First-principles data

compound, system, functional, remark, result
unsupported (101) nanosheet comprising 8 cationic layers of orthorhombic Pca21-Hf0.5Zr0.5O2, "polar axis c, Hf and Zr in alternate planes, with 2 × (O replaced by 2 F) on each face per 37 Å² cell", one-shot HSE06 on r²SCAN+rVV10 orbitals and geometries, not checked against measurements; it may have no barrier to the lower form; only metastable; the k-mesh can miss a band edge, bulk-based EA of the positively polarized surface 3.70 eV
unsupported (101) nanosheet comprising 8 cationic layers of orthorhombic Pca21-ZrO2, "polar axis c, with 1 × (3 O replaced by 2 N) on each face per 37 Å² cell, faces named by its polarization as cut", HSE06 on r²SCAN+rVV10 geometries, "not checked against measurements; the film left that phase as it relaxed, and what it became depends on the search; the k-mesh can miss a band edge", E_vac − E_CBM at the positive polar face 1.12 eV; E_vac − E_CBM at the negative polar face 1.11 eV; calculated band gap (counting any surface states) 4.70 eV
"a free-standing (111) film of 6 cation layers cut from cubic (fluorite, Fm-3m) CeO2", "1×2 cell, bare", r²SCAN+rVV10, not checked against measurements; the k-mesh can miss a band edge, average bulk-based EA of the two surfaces 4.50 eV